Simulation summary

When the band of the O-H stretch of hydrogen-bonded OH bonded to Si (the lower in wavenumber of 2 such; one mode per cell) at the reacting site after the step O-H* + SiMe3Cl → O-SiMe3* + HCl on amorphous SiO2 with 4.1 OH per nm² (1.5 nm² cell) is calculated with rev-vdW-DF2 (remark: not checked against measurements; one small patch, and a learned potential made the glass; the product may have lower forms), the infrared intensity I_⊥ (per cell, field perpendicular to the surface plane) is 0.0 km/mol.
When the band of the umbrella of SiH3 bonded to Ge (one mode per cell) at the reacting site after the step SiH3CH3(g) → SiH3* + CH3* (at the two atoms of one dimer (bare Ge and bare Ge)) on otherwise H-covered Si(001)-2×1 (2.4 nm² cell) is calculated with DFT-PBEsol (remark: not checked against measurements; the product may have lower forms; rough, from few k-points), the sum of the two in-plane components of the infrared intensity per cell is 140 km/mol.